First-principles data

the beta-Ta₂H(110) surface in C222, No. 21 was studied in r²SCAN, where its surface energy per unit area equals 2.45 J m-2.
Within r²SCAN, the SrCdCl₄(103) surface in I4₁/a, No. 88 is found to have a surface energy per unit area of 0.30 J m-2.
Within r²SCAN, the PrGeO(101̄7) surface in R3̄m, No. 166 is found to have a surface energy per unit area of 0.88 J m-2.
Within r²SCAN, the (110) surface of Fe3Al2Si4 in Cmcm (no spin) is found to have a surface energy per unit area of 1.93 J m-2.
Within r²SCAN, the (110) surface of Ag2AlBS4 in I-4 is found to have a surface energy per unit area of 0.69 J m-2.
Within r²SCAN, the ScHf₃N₄(100) surface in Cmmm, No. 65 is found to have a surface energy per unit area of 1.63 J m-2.
Within r²SCAN, the CaNiGe₂(100) surface in Cmcm, No. 63 (spin-unpolarized) is found to have a surface energy per unit area of 1.05 J m-2.
the TaVC(011̄3) surface in P3m1, No. 156 was studied in r²SCAN, where its surface energy per unit area equals 3.03 J m-2.
Within r²SCAN, the GaAlI₄(001) surface in Pnna, No. 52 is found to have a surface energy per unit area of 0.03 J m-2.
The (211) surface of Ba4In6O13 in Iba2 was studied in r²SCAN, where its surface energy per unit area equals 0.98 J m-2.
Within r²SCAN, the Cu₂Te(001) surface in P3̄m1, No. 164 is found to have a surface energy per unit area of 0.05 J m-2.
Within r²SCAN, the DyV₂Fe₁₀(001) surface in Immm, No. 71 is found to have a surface energy per unit area of 2.22 J m-2.
the ScSnO₂(0001) surface in R3̄m, No. 166 was studied in r²SCAN, where its surface energy per unit area equals 0.44 J m-2.
the antifluorite Rb₂S(110) surface in Fm3̄m, No. 225 was studied in r²SCAN, where its surface energy per unit area equals 0.24 J m-2.
the Mo₂BeB(011) surface in Amm2, No. 38 was studied in r²SCAN, where its surface energy per unit area equals 3.62 J m-2.
Within r²SCAN, the (116) surface of AgCuCdSiS4 in I-4 is found to have a surface energy per unit area of 0.52 J m-2.
Within r2SCAN+rVV10, the (100) surface of Al5As3Se3 in Pmm2 is found to have a surface energy per unit area of 0.81 J m-2.
Within r2SCAN+rVV10, the (110) surface of Ag2SiS3 in Cc is found to have a surface energy per unit area of 0.46 J m-2.
The (10-17) surface of PbMg(CO3)2 in R-3 was studied in r2SCAN+rVV10, where its surface energy per unit area equals 0.58 J m-2.
Within r²SCAN, the FeAl₃(112) surface in P4₂/mnm, No. 136 (spin-unpolarized) (remark: may be polar) is found to have a surface energy per unit area of 1.98 J m-2.
the Fe₄Ni₅(110) surface in I4/mmm, No. 139 was studied in r²SCAN, where its surface energy per unit area equals 2.56 J m-2.
the CaNi₅Si₂(103) surface in Immm, No. 71 (spin-unpolarized) was studied in r²SCAN, where its surface energy per unit area equals 1.58 J m-2.
the BaHgIn(010) surface in Imm2, No. 44 was studied in r²SCAN, where its surface energy per unit area equals 0.65 J m-2.
the PdSe(110) surface in P4₂/m, No. 84 was studied in r²SCAN, where its surface energy per unit area equals 0.73 J m-2.